Simulation summary

Compound  Symmetry  System  Method  Mean fractional linewidth ⟨Γ/ω⟩ at room temperature from the phonon BTE (r2SCAN, one element assigned a different mass) [%]  Share of κ_lat due to interband phonon tunnelling at room temperature (r2SCAN, Boltzmann equation, mass substitution on one element) [%]  Four-phonon contribution to the total scattering rate of heat-carrying phonons at room temperature with one element's mass modified (BTE, r2SCAN) [%]  Phonon MFP at 50% κ_L accumulation at room temperature from the r2SCAN BTE with the atomic mass of one element modified [nm]
orthorhombic LiBa₂AlGe₂  Ibam  temperature: 300, mass of: Ge, mass: 28.1  Boltzmann equation in r²SCAN+rVV10, with Ge's mass set to 28.1  1.90  3.00  6.0  63.6
tetragonal La₂SnTe  I4₁/amd  temperature: 300, mass of: Te, mass: 300.0  Boltzmann equation in r²SCAN, with Te's mass set to 300  0.56  1.96  11.5  44.8
LuFe2ScO6  P3  temperature: 300, mass of: Sc, mass: 175.0  Boltzmann equation in r²SCAN, with Sc's mass set to 175  2.10  8.21  4.5  64.8